Calculated properties

Calculations on a (121)-oriented orthorhombic TaNb11Si11B surface (Imm2, no. 44) with DFT (r2SCAN) yield a specific surface energy of 1.84 J m⁻².
With DFT (r2SCAN), we obtain for a (40-1)-oriented monoclinic tungsten(V) oxide surface (C2/c, no. 15) (remark: perhaps lowered by a distortion) a specific surface energy of 0.95 J m⁻².
Calculations on the (111) surface of orthorhombic CsSnBr3 (Pnma) with r2SCAN+rVV10 yield a specific surface energy of 0.20 J m⁻².
With DFT (r2SCAN), we obtain for a (10-12)-oriented hexagonal La2Y3Ge3 surface (P6_3/mcm, no. 193) a specific surface energy of 0.84 J m⁻².
Calculations on a (11-26)-oriented rhombohedral CoGa4 surface (R-3m, no. 166) (NSP calculation) with DFT (r2SCAN) yield a specific surface energy of 1.10 J m⁻².
With r2SCAN+rVV10, we obtain for a (10-14)-oriented rhombohedral InGaTe2 surface (R3m, no. 160) a specific surface energy of 0.25 J m⁻².
With DFT (r2SCAN), we obtain for the (101) surface of TaOsIr (Pnma) a specific surface energy of 2.90 J m⁻².
With DFT (r2SCAN), we obtain for a (101)-oriented tetragonal CaMgHf2O6 surface (P4_2/nmc, no. 137) a specific surface energy of 1.62 J m⁻².
With DFT (r2SCAN), we obtain for the (10-1) surface of CoNiSi2 (P21/m) (no spin) a specific surface energy of 2.25 J m⁻².
Calculations on a (01-12)-oriented rhombohedral NiCo3Sn6Te6 surface (R-3, no. 148) with DFT (r2SCAN) yield a specific surface energy of 0.71 J m⁻².
Calculations on the (0001) surface of Au2Ti6N5 (R-3m) with DFT (r2SCAN) yield a specific surface energy of 0.93 J m⁻².
With DFT (r2SCAN), we obtain for a (100)-oriented monoclinic TaW3B4 surface (Cm, no. 8) a specific surface energy of 2.79 J m⁻².
With DFT (r2SCAN), we obtain for the (10-12) surface of MgZn2As2 (P-3m1) a specific surface energy of 0.58 J m⁻².
With r2SCAN+rVV10, we obtain for a (112)-oriented tetragonal CsKAl6O4N4 surface (I-42d, no. 122) (remark: may be polar) a specific surface energy of 1.70 J m⁻².
With r2SCAN+rVV10, we obtain for a (100)-oriented tetragonal Zn3In6P8 surface (I-4m2, no. 119) a specific surface energy of 0.76 J m⁻².
Calculations on the (11-20) surface of CuTiSe2 (R3m) with DFT (r2SCAN) yield a specific surface energy of 0.38 J m⁻².